First-principles data

Formula	Symmetry	Case	experimental value	Functional	Remark	Result
triclinic CaAl$_3$Ge	No. 1	-	-	DFT-PBEsol	-	density of electronic states g(E) within roughly 0.4 eV on either side of the Fermi level 0.418 states/eV per atom
monoclinic La$_2$NiAgZn	No. 11	(001) slab, film thickness 13.8 Å	-	DFT-HSE06	doubtful: it includes the strain energy of another functional's geometry	γ$_{surf}$ 0.68 J/m²
tetragonal ScZr$_4$TiSi$_4$	No. 83	germanium incorporated on the silicon sublattice, 1 in every 16 substituted	-	DFT-HSE06	-	substitutional energy 0.11 eV
rock-salt YS	No. 225	(001) slab, film thickness 10.9 Å	bulk YS (Fm-3m): band gap 0 eV (a metal, no gap)	DFT-HSE06	-	theoretical band gap 0.00 eV